{"compound": "In4AlGa3S3Se5", "space_group": "No. 6", "method": "PET-OMAD-S+D3(BJ) (machine-learned potential)", "formation energy [eV per atom]": -0.53}
{"compound": "TaSiC2", "space_group": "No. 156", "system": "Va_{Ta}^×, 36-atom cell, from the pure elements", "method": "PET-MAD-S 1.6 (machine-learned potential)", "E_form [eV]": 2.40}
{"compound": "Al5InP2As3Sb", "space_group": "Cm", "method": "DFT-PBEsol", "remark": "doubtful", "direction-averaged hole mass m_h (harmonic mean) [m₀]": 0.227}
{"compound": "SnSi2Ge3", "space_group": "No. 156", "system": "In_{Sn}, 1 in 4", "method": "DFT-PBEsol", "DOS near E_F (about ±0.4 eV) [states/eV per atom]": 0.104}